Calculated properties

## Pb$_3$O$_4$ (#14)
r2SCAN+rVV10 results
energy of formation: -1.2 eV per atom
experimental value: Pb3O4 (red lead, P42/mbc): formation enthalpy -171.7 kcal/mol (298 K)

## Hf2TiVTa4Ge4 (Amm2)
PET-MAD-S 1.6 (machine-learned potential) results
energy of formation: -0.5 eV per atom